Within r2SCAN, FrNaLiP (Pmn21) is found to have an energy of mixing from FrNa2P and FrLi2P in the Pmmn structure of 47.70 meV/atom.